zircon-type HfSiO4, H_i–H_i, charge state -2, C2 symmetry; PBEsol at r2SCAN's lattice; 2nd shortest H–Si bond length at the defect: 1.585 Å; defect bond length d_H-Si (shortest): 1.585 Å